First-principles data

compound & symmetry & method & theoretical least direct gap [eV] \\
\hline
cubic Ba$_3$Hg$_3$Sb$_4$ & No. 220 & HSE & 0.46 \\